First-principles data

supported Ni_2 cluster on hydroxylated α-Al₂O₃(0001) at a bridging-OH density of 15.3 nm⁻², no chemical reaction with the support by rev-vdW-DF2 (remark: the same calculation in r2SCAN+rVV10 missed its lab check; may include a change of the surface itself) => energy of the heaped or upright form less the flat-lying form -0.41 eV